the gas-phase protolysis NiCl2 + PH3 → Ni(PH2)Cl + HCl was studied in ωB97X-D3(BJ), where its ΔS‡(298 K, 1 bar) from separated reactants on the triplet surface equals -121.6 J/(mol K) and its zero-point correction to the triplet barrier height measured from the separated reactants equals -4.4 kJ/mol.
the gas-phase reaction of PtCl₂(CO)₂ with SiHCl₃ giving the oxidative-addition product PtH(SiCl₃)Cl₂(CO)₂ was studied in ωB97X-D3(BJ), where its ΔS‡(298 K, 1 bar) relative to separated reactants on the singlet surface equals -160.7 J/(mol K) and its zero-point vibrational energy contribution to the enthalpy of activation from separated reactants along the singlet path equals -3.3 kJ/mol.
Within ωB97X-D3(BJ), the gas-phase reaction MoH2Cp2 + Si(OOH)(OSiH3)3 → MoH(OOSi(OSiH3)3)Cp2 + H2 (second reactant: a molecular model of a hydroperoxide; surface modeled: silica) (remark: another of the model's groups binds in the highest saddle, which may lie too low) is found to have a ΔS‡(298 K, 1 bar) relative to separated reactants on the singlet surface of -207.9 J/(mol K) and a zero-point vibrational energy contribution to the enthalpy of activation from separated reactants along the singlet path of -9.4 kJ/mol.
Within ωB97X-D3(BJ), the gas-phase formation of Sn(CH₃CH₂O)(CH₃)₃ and CH₄ from Sn(CH₃)₄ and CH₃CH₂OH by protonolysis is found to have a ΔS‡(298 K, 1 bar) relative to separated reactants on the singlet surface of -159.5 J/(mol K) and a zero-point vibrational energy contribution to the enthalpy of activation from separated reactants along the singlet path of -6.9 kJ/mol.
the gas-phase formation of CH₃OSi(OCH₃)(PH₂)OCH₃ and CH₃OH from Si(OCH₃)₄ and PH₃ by protonolysis was studied in ωB97X-D3(BJ), where its ΔS‡(298 K, 1 bar) relative to separated reactants on the singlet surface equals -160.4 J/(mol K) and its zero-point vibrational energy contribution to the enthalpy of activation from separated reactants along the singlet path equals 5.4 kJ/mol.
the insertion reaction SiHCl₃ + GeH₂ → GeH₂ClSiHCl₂ in the gas phase was studied in ωB97X-D3(BJ), where its ΔS‡(298 K, 1 bar) relative to separated reactants on the singlet surface equals -154.0 J/(mol K) and its zero-point vibrational energy contribution to the enthalpy of activation from separated reactants along the singlet path equals 8.6 kJ/mol.
Within PBE0-D3(BJ), the gas-phase reaction Mo(Me-amd)3 + H2 → MoH(Me-amd)2 + HMe-amd (Me-amd: N,N'-dimethylacetamidinato) (remark: not checked against measurements; oxidative addition wasn't searched) is found to have an entropy of activation at 298 K and 1 bar (elementary step, from separated reactants) of -124 J/(mol K).
Within ωB97X-D3(BJ), CpNiNO + HI → NiI(NO) + CpH (gas phase) (remark: spin-contaminated) is found to have a ΔS‡(298 K, 1 bar) relative to separated reactants on the singlet surface of -112.3 J/(mol K) and a zero-point vibrational energy contribution to the enthalpy of activation from separated reactants along the singlet path of -7.5 kJ/mol.
the gas-phase protolysis TiCp(OH)2Cl + H2O → TiCp(OH)3 + HCl was studied in ωB97X-D3(BJ), where its ΔS‡(298 K, 1 bar) relative to separated reactants on the singlet surface equals -172.5 J/(mol K) and its zero-point vibrational energy contribution to the enthalpy of activation from separated reactants along the singlet path equals 7.9 kJ/mol.
Within ωB97X-D3(BJ), SnCl₂ + SiCl₃ → SnCl + SiCl₄ (abstraction, gas phase) is found to have an entropy of activation at 298 K and 1 bar (doublet pathway, from separated reactants) of -177.2 J/(mol K) and a zero-point vibrational energy contribution to the enthalpy of activation from separated reactants along the doublet path of 3.0 kJ/mol.